Formula  Space group  Case  Method  Remark  Result
Mg2Cd2S3Te  Cmmm  neutral S vacancy (next to 4 Cd and 2 Mg), 32-atom cell  HSE06  doubtful: the average over energy may be far from the value at the Fermi level itself, and can even change the other way  DOS within ~0.4 eV of EF 0.012 states/eV per atom
orthorhombic V3Pd6Cu2Ag  Cmmm, No. 65  -  r2SCAN  -  density ρ 10.05 g/cm3; mean NN distance 2.652 Å; lattice constant a 3.859 Å; unit cell dimension b 11.68 Å; c 7.524 Å; mean bond length at the Ag site for 12-fold coordination 2.770 Å
rhombohedral RbEuS2(11-20)  R-3m, No. 166  film 4.1 angstroms in thickness  HISS  -  calculated band gap 2.29 eV
tetragonal Mg4PdAl  I422, No. 97  -  HSE06  -  calculated band gap 0.00 eV
tetragonal Sc2Au3Ag(110)  P4mm, No. 99  film 12.4 angstroms in thickness  SCAN+rVV10  -  calculated band gap 0.00 eV
thortveitite-type scandium pyrogermanate  -  Ag at the Ge position (Ag(Ge)), substituted fraction x = 1/6  r2SCAN  -  ΔE_sub 7.58 eV
KSn2Se2S2  P1  -  PET-MAD-S 1.6 (machine-learned potential)  -  enthalpy of formation -0.75 eV per atom
monoclinic RhCuSe4  P2/m, No. 10  Zn at the Cu position (Zn(Cu)), substituted fraction x = 1/4  r2SCAN  -  ΔE_sub -0.20 eV
monoclinic PdCuAg3Au3  C2, No. 5  -  PBEsol  doubtful: it relaxed to a cell whose proportions differ from the given one's by over 8%  cell volume per atom 15.8 A^3/atom
rhombohedral YPdAu4  R3m, No. 160  -  AM05  -  DOS within ~0.4 eV of EF 0.427 states/eV per atom
orthorhombic Ag12SnSb3  Fmm2, No. 42  -  PBEsol  -  cell volume per atom 18.5 A^3/atom
Tl2Au4S3  Pmmn  neutral Tl vacancy, 36-atom cell, from the pure elements  r²SCAN+rVV10  -  ΔEf 1.82 eV